Computed values

Crystal; Space group; Case; Theory; Result
Co2Sc2Si2C; #12; -; r2SCAN; "ε_2^inter(3 eV) 13; ε_2^inter(5 eV) 9.0"
SrB2S4; #9; -; r2SCAN; "average atomic basin volume of strontium from Bader analysis 20.4 Å^3; average atomic basin volume of boron from Bader analysis 3.8 Å^3; average atomic basin volume of sulfur from Bader analysis 28.3 Å^3"
platinum antimonide Pt2Sb; #36; -; r2SCAN; DOS at the Fermi level 0.46 per eV per atom
SbTeAt; #156; 121Sb Mössbauer resonance; r2SCAN+rVV10; "δ(Sb) relative to InSb -6.86 mm/s; e²qQ for Sb -0.34 mm/s; antimony electric field gradient (V_zz) 0.77 ×10²¹ V/m²; EFG asymmetry parameter η at the Sb site 0.00"